Simulation summary

crystal; space group; functional; remark; result
Tl2Ga2S2TeSe; #6; r²SCAN; doubtful: it relaxed to a cell whose proportions differ from the given one's by over 8%; hole effective mass (harmonic mean over directions) 0.770 m₀
sodium cadmium lead oxide (Na2CdPbO4); #121; PBEsol; doubtful; hole effective mass (harmonic mean over directions) 0.908 m₀
CaGaAlSe2S2; #4; r²SCAN; -; "hole effective mass (harmonic mean over directions) 1.306 m₀; Γ-point frequency of the computational cell's topmost phonon branch 446.2 1/cm; energy of mixing ΔE_mix (reference states: CaGaAlS4 and CaGaAlSe4, both in space group Cmcm) 6.311 meV/atom"
LiCuGa2SeS3; #8; r²SCAN; doubtful; hole effective mass (harmonic mean over directions) 0.671 m₀
KRbSrZn2Se4; #8; optB88-vdW; -; hole effective mass (harmonic mean over directions) 0.764 m₀
lutetium indium tantalum oxide (LuInTa2O8); #8; r2SCAN+D3(BJ)-ATM; -; hole effective mass (harmonic mean over directions) 4.189 m₀
Li2YSbSe4; P2/m; r2SCAN+D3(BJ)-ATM; -; hole effective mass (harmonic mean over directions) 0.300 m₀
barium cadmium hydride (Ba2CdH6); #164; PBEsol; -; "hole effective mass (harmonic mean over directions) 0.530 m₀; isotropic shear modulus μ (Hill approximation) 31.73 GPa; E_VRH 76.94 GPa; C11 89.72 GPa; C12 23.28 GPa"